According to PBE, Al₃P₂As (P3m1) (+0.75% strain applied along the [11̄00] axis) has a strain-induced change in total energy of 0.446 meV atom⁻¹ and a σ (uniaxial, tension positive) of 0.881 GPa.
According to rigid-ion Morse (force field), SnTiSr₂O₆ (I4/m) ((100) plane strained biaxially by -1.5%) (remark: doubtful) has a strain-induced change in total energy of 6.045 meV atom⁻¹ and an average in-plane stress (σxx + σyy)/2 (tensile > 0) of -5.187 GPa.
At the MACE-MPA-0 (machine-learned potential) level, Co₇Fe (Fmmm) ((010) plane strained biaxially by -1%) shows a strain-induced change in total energy of 1.376 meV atom⁻¹ and an average in-plane stress (σxx + σyy)/2 (tensile > 0) of -2.111 GPa.
At the PET-MAD-S 1.6+D3(BJ) (machine-learned potential) level, Ba₃B₂N₄ (P2₁2₁2₁) ((001) plane strained biaxially by +0.8%) shows a strain-induced change in total energy of 0.627 meV atom⁻¹ and an average in-plane stress (σxx + σyy)/2 (tensile > 0) of 0.664 GPa.
According to SevenNet-l3i5 (machine-learned potential), CuNiCo (Imm2) (biaxially strained by +3% in the (100) plane, cell otherwise fixed) has a strain-induced change in total energy of 29.52 meV atom⁻¹ and an average in-plane stress (σxx + σyy)/2 (tensile > 0) of 13.15 GPa.
According to MACE-MPA-0 (machine-learned potential), SnZnAc₂ (Fm3̄m) ((001) plane strained biaxially by -0.5%) has a strain-induced change in total energy of 0.174 meV atom⁻¹ and an average in-plane stress (σxx + σyy)/2 (tensile > 0) of -0.180 GPa.
According to r²SCAN, B2 LuIr (Pm-3m) (-0.5% biaxial strain in the (001) plane) has a strain-induced change in total energy of 1.116 meV atom⁻¹ and an average in-plane stress (σxx + σyy)/2 (tensile > 0) of -1.467 GPa.
According to MACE-MPA-0+D3(BJ) (machine-learned potential), ordered Mg₀.₂₅Cd₀.₅Zn₀.₂₅Te (Cm) (+0.5% strain applied along the [001] axis) has a strain-induced change in total energy of 0.096 meV atom⁻¹ and a σ (uniaxial, tension positive) of 0.189 GPa.
At the MACE-MPA-0 (machine-learned potential) level, W₄TaZrN₆ (P3m1) ((0001) plane strained biaxially by +1.5%) shows a strain-induced change in total energy of 3.782 meV atom⁻¹ and an average in-plane stress (σxx + σyy)/2 (tensile > 0) of 3.846 GPa.
According to EDIP (force field), hexagonal diamond Si (P63/mmc) (+4.5% biaxial strain in the (0001) plane) has a strain-induced change in total energy of 53.38 meV atom⁻¹ and an average in-plane stress (σxx + σyy)/2 (tensile > 0) of 9.088 GPa.
According to EAM (force field), NiPt₂Co (Pmmm) (biaxially strained by +3% in the (100) plane, cell otherwise fixed) has a strain-induced change in total energy of 33.27 meV atom⁻¹ and an average in-plane stress (σxx + σyy)/2 (tensile > 0) of 13.22 GPa.
According to MACE-MPA-0 (machine-learned potential), Ti2MoCN2 (P-3m1) (+1.6% uniaxial strain along [1-100]) has a strain-induced change in total energy of 0.609 meV atom⁻¹ and a σ (uniaxial, tension positive) of 2.952 GPa.
According to MACE-MPA-0+D3(BJ) (machine-learned potential), CuAlTi2O6 (R3) (-3% uniaxial strain along [1-100]) has a strain-induced change in total energy of 6.557 meV atom⁻¹ and a σ (uniaxial, tension positive) of -6.973 GPa.
According to MACE-MPA-0 (machine-learned potential), MnP-type FeAs (Pnma) (+1.6% biaxial strain in the (001) plane, other dimensions held) has a strain-induced change in total energy of 5.463 meV atom⁻¹ and an average in-plane stress (σxx + σyy)/2 (tensile > 0) of 3.873 GPa.
At the PBEsol level, NiRuHf₂ (P4/mmm) ((001) plane strained biaxially by -1%) (remark: doubtful) shows a strain-induced change in total energy of 2.959 meV atom⁻¹.
According to PET-OMat-S (machine-learned potential), ilmenite-type TiNiO₃ (+1.2% strain applied along the [11̄00] axis) has a strain-induced change in total energy of 0.983 meV atom⁻¹ and a σ (uniaxial, tension positive) of 2.619 GPa.
According to Stillinger-Weber (force field), ordered CdS₀.₅Se₀.₅ (I2₁2₁2₁) (biaxially strained by +2% in the (001) plane, cell otherwise fixed) has a strain-induced change in total energy of 8.458 meV atom⁻¹ and an average in-plane stress (σxx + σyy)/2 (tensile > 0) of 2.499 GPa.
At the MACE-MPA-0 (machine-learned potential) level, Sn₂CuAg₅ (Pmm2) ((001) plane strained biaxially by -1.5%) shows a strain-induced change in total energy of 2.118 meV atom⁻¹ and an average in-plane stress (σxx + σyy)/2 (tensile > 0) of -1.236 GPa.
According to PET-MAD-S 1.6 (machine-learned potential), ScInGa2O6 (P-3m1) (+1% biaxial strain in the (0001) plane) has a strain-induced change in total energy of 2.112 meV atom⁻¹ and an average in-plane stress (σxx + σyy)/2 (tensile > 0) of 3.015 GPa.
At the PET-MAD-S 1.6 (machine-learned potential) level, In3GaTe4 (I422) (+0.75% biaxial strain in the (001) plane) shows a strain-induced change in total energy of 0.447 meV atom⁻¹ and an average in-plane stress (σxx + σyy)/2 (tensile > 0) of 0.294 GPa.
According to PET-OMat-S+D3(BJ) (machine-learned potential), HfSnS4 (P3m1) (+1% biaxial strain in the (0001) plane) has a strain-induced change in total energy of 2.334 meV atom⁻¹ and an average in-plane stress (σxx + σyy)/2 (tensile > 0) of 1.656 GPa.
According to Stillinger-Weber (force field), ordered Cd₀.₅Zn₀.₅Se₀.₅Te₀.₅ (P3m1) ((0001) plane strained biaxially by +1%) has a strain-induced change in total energy of 1.662 meV atom⁻¹ and an average in-plane stress (σxx + σyy)/2 (tensile > 0) of 0.947 GPa.
At the GFN1-xTB (tight binding) level, a 2D sheet of TiSSe (uniaxially strained in-plane by +2.4%, normal to a shortest lattice vector, remaining dimensions unchanged) shows a strain-induced change in total energy of 2.457 meV atom⁻¹ and a 2D uniaxial stress σ (positive in tension) of 0.985 N/m.
At the LDA level, AlTi₃HfN₃ (P3̄m1) (+1% strain applied along the [0001] axis) shows a strain-induced change in total energy of 1.060 meV atom⁻¹ and a σ (uniaxial, tension positive) of 3.304 GPa.
According to PBEsol+D3(BJ)-ATM, ZnSe (P4/nmm) (biaxially strained by +3% in the (001) plane, cell otherwise fixed) has a strain-induced change in total energy of 12.66 meV atom⁻¹ and an average in-plane stress (σxx + σyy)/2 (tensile > 0) of 3.111 GPa.
At the PET-OMAD-S (machine-learned potential) level, MoSnLi₂O₆ (R3̄) (biaxially strained by -4.5% in the (0001) plane, cell otherwise fixed) shows a strain-induced change in total energy of 42.53 meV atom⁻¹ and an average in-plane stress (σxx + σyy)/2 (tensile > 0) of -15.74 GPa.
At the PBE level, WHfO₅ (Pm) ((100) plane strained biaxially by +0.75%) shows a strain-induced change in total energy of 0.864 meV atom⁻¹ and an average in-plane stress (σxx + σyy)/2 (tensile > 0) of 1.573 GPa.
According to rev-vdW-DF2, Ge₂BiSbS₅ (R3m) (+0.8% strain applied along the [0001] axis) has a strain-induced change in total energy of 0.113 meV atom⁻¹ and a σ (uniaxial, tension positive) of 0.278 GPa.
According to PET-OMAD-S (machine-learned potential), Na2PtH4 (I4/mmm) (+1.5% biaxial strain in the (100) plane) has a strain-induced change in total energy of 0.950 meV atom⁻¹ and an average in-plane stress (σxx + σyy)/2 (tensile > 0) of 0.759 GPa.
According to PBE, In₃Ag₃Li₂ (Cm) ((001) plane strained biaxially by -1.5%) has a strain-induced change in total energy of 2.935 meV atom⁻¹ and an average in-plane stress (σxx + σyy)/2 (tensile > 0) of -1.658 GPa.
According to LDA, Sb2Te3 (Pnma) (+1% biaxial strain in the (100) plane) has a strain-induced change in total energy of 1.196 meV atom⁻¹ and an average in-plane stress (σxx + σyy)/2 (tensile > 0) of 0.593 GPa.
According to GFN1-xTB (tight binding), karrooite (MgTi2O5) (Cmcm) (+4.5% shear strain between [010] and [001]) has a strain-induced change in total energy of 3.941 meV atom⁻¹ and a shear stress τ of 2.830 GPa.